r²SCAN+rVV10 run on P42/nmc tetragonal Hf0.5Zr0.5O2 containing 3.12% magnesium and 3.12% tungsten on the metal sites, stress-free, one quasi-random Hf15Zr15MgWO64 cell finished: mean bond length of Mg = 2.136 Å, mean bond length of Zr = 2.148 Å